Q: What does DFT (PBEsol) give for neutral antisite Ge on the S sublattice (site 3 of 3) in a sheet of InGeS3 (30-atom supercell, referenced to the pure elements)?
A: The formation energy is 1.9 eV.

Q: What does DFT (PBEsol) give for the neutral At vacancy in Sr2CuO2At (space group R-3m) (42-atom supercell, referenced to the pure elements)?
A: The formation energy is 3.1 eV.

Task: estimate the DFT (PBEsol) result for the neutral Cu vacancy in Pd7Cu2 (space group P-31m) (Pd-rich limit, 27-atom supercell).
Answer: formation energy 1.4 eV

Task: estimate the DFT (r2SCAN) result for the neutral W vacancy (site 3 of 3) in tungsten diselenide (WSe2) (space group P-6m2) (Se-rich limit, 36-atom supercell) (remark: doubtful: it includes the strain energy of another functional's geometry).
Answer: formation energy 3.2 eV

Task: estimate the DFT (PBEsol) result for a neutral K-on-Cs antisite in CsKCdSn (space group Amm2) (32-atom cell, from the pure elements).
Answer: formation energy 0.0 eV

Q: What does DFT (r2SCAN) give for a neutral La interstitial in La2Y3ScTe6 (space group P-1) (36-atom supercell, referenced to the pure elements)?
A: The formation energy is 1.9 eV.

Task: estimate the DFT (PBEsol) result for a neutral As interstitial in Sr2PdNi3As4 (space group P-4m2) (30-atom supercell, referenced to the pure elements).
Answer: formation energy 1.9 eV

Q: What does DFT (r2SCAN) give for neutral antisite Ge on the Ni sublattice in nickel digermanide (NiGe2) (space group Fm-3m) (Ni-rich limit, 24-atom supercell)?
A: The formation energy is 2.7 eV.

Task: estimate the MS1 result for neutral antisite Sr on the Rb sublattice in Rb2SrCdAs2 (space group P-4m2) (24-atom supercell, referenced to the pure elements) (remark: doubtful: it includes the strain energy of another functional's geometry).
Answer: formation energy 0.0 eV

Q: What does DFT (r2SCAN) give for the neutral In vacancy (site 1 of 5) in ordered InP0.5As0.5 (space group Pmm2) (32-atom supercell, referenced to the pure elements) (remark: doubtful)?
A: The formation energy is 3.8 eV.

Task: estimate the r²SCAN+D4 result for a neutral Br vacancy in Na2HOBr (space group P21/m) (30-atom cell, from the pure elements) (remark: doubtful: it includes the strain energy of another functional's geometry).
Answer: formation energy 4.6 eV

Task: estimate the hybrid DFT (HSE06) result for the neutral O interstitial in NbCrPt6 (space group P4/mmm) (32-atom supercell, referenced to the pure elements) (remark: doubtful: it includes the strain energy of another functional's geometry).
Answer: formation energy 2.0 eV